{"formula": "HfSe", "sg": "P-6m2", "xc": "r2SCAN's bands fitted to HSE06's (with spin-orbit coupling)", "band gap of the bands used, in HSE06 with spin-orbit coupling, negative for an overlap [eV]": -0.18}
{"formula": "Ag6LiNaNi2O12Pd2", "sg": "R3", "case": "temperature: 600, bands: hse06, doping: 19", "xc": "r2SCAN's bands fitted to HSE06's (with spin-orbit coupling)", "band gap of the bands used, in HSE06 with spin-orbit coupling, negative for an overlap [eV]": 1.58}
{"formula": "PdO2", "sg": "Pnnm", "case": "temperature: 600, bands: hse06, doping: 21", "xc": "r2SCAN's bands fitted to HSE06's (with spin-orbit coupling)", "band gap of the bands used, in HSE06 with spin-orbit coupling, negative for an overlap [eV]": 1.41}
{"formula": "N2SrZr", "sg": "R-3m", "case": "temperature: 300, bands: hse06, doping: 19", "xc": "r2SCAN's bands fitted to HSE06's (with spin-orbit coupling)", "band gap of the bands used, in HSE06 with spin-orbit coupling, negative for an overlap [eV]": 1.13}
{"formula": "Ca3PbTe4", "sg": "Pmmm", "xc": "r2SCAN's bands fitted to HSE06's (with spin-orbit coupling)", "band gap of the bands used, in HSE06 with spin-orbit coupling, negative for an overlap [eV]": 1.69}
{"formula": "SSn", "sg": "P41212", "case": "temperature: 600, bands: hse06, doping: 19", "xc": "r2SCAN's bands fitted to HSE06's (with spin-orbit coupling)", "band gap of the bands used, in HSE06 with spin-orbit coupling, negative for an overlap [eV]": 1.01}
{"formula": "CdHgSeTe", "sg": "R3m", "case": "temperature: 300, bands: hse06, doping: 20", "xc": "r2SCAN's bands fitted to HSE06's (with spin-orbit coupling)", "band gap of the bands used, in HSE06 with spin-orbit coupling, negative for an overlap [eV]": 0.06}
{"formula": "GeTe2", "sg": "I-42d", "xc": "r2SCAN's bands fitted to HSE06's (with spin-orbit coupling)", "band gap of the bands used, in HSE06 with spin-orbit coupling, negative for an overlap [eV]": 0.61}